## tripotassium phosphide (K3P) in P63/mmc, no. 194, (0001)-oriented surface, film thickness 10.1 Å
revPBE+D3(BJ) results
theoretical direct band gap: 0.432 eV